Simulation summary

PBEsol gives orthorhombic FePtNi$_{2}$ (space group Pmmm) (+1.6% biaxial strain in the (001) plane) a lattice parameter a of 2.642 Å, a unit-cell edge length b of 3.573 Å, a c-axis length of 5.143 Å, a density ρ of 12.60 g cm⁻³, an average nearest-neighbor distance of 2.495 Å and a minimum distance from Ni to its nearest neighbors of 2.438 Å.